{"compound": "slab model of the orthorhombic Pbcn ZrO₂ (001) surface (free-standing, 6 cation layers)", "system": "Miller indices referred to a 5.0 × 5.6 × 5.2 Å cell, 1 H₂O adsorbed per 28 Å² surface cell on each side", "method": "LDA on r²SCAN+rVV10 geometries", "remark": "the same calculation in r2SCAN+rVV10 missed its lab check; the Pbcn crystal isn't quite a minimum; it may have no barrier to the lower form; only metastable", "surface energy (mean of both faces, relative to the crystal and free H2O at 0 K) [J/m²]": 0.7}
{"compound": "slab model of the orthorhombic Pbcn HfO₂ (111) surface (free-standing, 5 cation layers)", "system": "clean slab, indexed to a 4.9 × 5.7 × 5.2 Å bulk cell", "method": "one-shot HSE06 on r²SCAN+rVV10 orbitals and geometries", "remark": "not checked against measurements", "surface energy (mean of both faces) [J/m²]": 1.4, "energy relative to the bulk monoclinic (P21/c) phase [meV per cation]": 472.4, "energy of the crystal that it was cut from relative to the bulk monoclinic (P21/c) phase [meV per cation]": 65.4}
{"compound": "t-Hf₀.₅Zr₀.₅O₂ (112) slab in vacuum (P42/nmc, 8 cation layers)", "system": "Miller indices referred to a 3.6 × 3.6 × 5.2 Å cell, alternating Hf and Zr planes, 3 HF adsorbed per 37 Å² cell on each surface", "method": "PBEsol on r²SCAN+rVV10 geometries", "remark": "not checked against measurements; it may have no barrier to the lower form; only metastable", "surface energy (mean of both faces, relative to the crystal and free HF at 0 K) [J/m²]": -0.9, "energy relative to the bulk monoclinic (P21/c) phase and free HF at 0 K [meV per cation]": -159.5}
{"compound": "ZrSi2", "space_group": "Cmcm", "system": "(010) surface, outer planes as cut: Si2/Zr/Si/Si at depths of 0.0/2.1/2.9/4.5 Å, axes: 3.7 × 14.8 × 3.7 Å", "method": "r²SCAN+rVV10//rev-vdW-DF2", "remark": "not checked against measurements", "surface energy (at mid-range chemical potentials) [J/m²]": 2.3}